Simulation summary

Cd6SiO8 (Fm-3m), at 2 GPa by MACE-MPA-0 (machine-learned potential) → volume per atom 13.3 Å³ per atom